{"compound": "C4 Ca1 Mg1", "space_group": "Cmmm, #65", "method": "AM05", "remark": "doubtful: it includes the strain energy of another functional's geometry", "E_mix (ref. MgC2 and CaC2, both P42/mnm) [meV/atom]": 7.150}